First-principles data

A freestanding sheet of Te2 Ti1 was studied in GGA-PBE, where its lattice constant a equals 3.750 Å, its mean distance to the nearest neighbour equals 2.781 Å and its height between the outermost atoms equals 3.490 Å.
ordered Cd₀.₈Hg₀.₂S in No. 156 (+1.6% uniaxial strain along [0001]) was studied in GGA-PBEsol, where its lattice constant a equals 4.117 Å, its lattice constant c equals 34.20 Å, its density equals 5.363 g/cm³, its mean distance to the nearest neighbour equals 2.533 Å, its shortest distance from Hg to its first shell of neighbours equals 2.546 Å and its longest distance from Hg to its first shell of neighbours equals 2.552 Å. In experiments on unstrained Cd0.8Hg0.2S (phase not stated), the density is 5.492 g/cm³ (orthorhombic, calculated from X-ray cell).
Within GGA-PBEsol, Sc2ZnSnO6 in P-6m2 (at 8 GPa) is found to have a lattice constant a of 3.443 Å, a lattice constant c of 11.16 Å, a density of 5.362 g/cm³, a mean distance to the nearest neighbour of 1.982 Å, a shortest distance from Sc to its first shell of neighbours of 2.041 Å and a longest distance from Sc to its first shell of neighbours of 2.041 Å.
Within GGA-PBE, ordered Na₀.₅Li₀.₅TaO₃ in No. 146 (+0.75% uniaxial strain along [0001]) is found to have a lattice constant a of 5.388 Å, a lattice constant c of 14.00 Å, a density of 6.906 g/cm³, a mean distance to the nearest neighbour of 1.999 Å, a shortest distance from Na to its first shell of neighbours of 2.322 Å and a longest distance from Na to its first shell of neighbours of 2.575 Å.